formula; symmetry; system; theory; remark; result
4H-carborundum; No. 186; Al–Be complex (Al_{Si}–Be_{Si}), 4H polytype, charge -1, spin 1, on the hexagonal site of Si and the hexagonal site of Si, about C1 symmetry, nucleus: C with 3 Si at 1.86 to 1.88 Å and 1 Be at 1.90 Å, 3.2 Å from the atom with the most spin; r²SCAN on HSE06 geometries; "the ground state is unsure; in a test radical the isotropic part was over 25% off the all-electron value"; "isotropic ¹³C hyperfine coupling a 31.9 MHz; axial ¹³C hyperfine coupling b (A∥ = a + 2b) 10.8 MHz"
cubic diamond (carbon); -; B–C complex (B_{C}–C_{i}), charge 0, spin 1/2, about Cs symmetry, nucleus: C with 3 C at 1.25 to 1.44 Å and 1 B at 1.89 Å, part of the defect, 1.25 Å from the atom with the most spin; PBEsol on HSE06 geometries; -; "isotropic ¹³C hyperfine coupling a -22.9 MHz; axial ¹³C hyperfine coupling b (A∥ = a + 2b) -4.67 MHz; net spin on the atom (in its Voronoi cell) -0.002 electrons"